Q: What does r2SCAN+rVV10 give for the (1 0 0) facet of nickel bismuthide (space group Cmcm) (7.4 Å thick film)?
A: The workfunction is 4.3 eV.

Task: estimate the r²SCAN result for V(Zn) (q = 0) (next to 1 Al and 1 Zn) in AlZn3Sr3 (space group P-1) (supercell size: 28 atoms).
Answer: max. displacement of host atoms 0.268 angstrom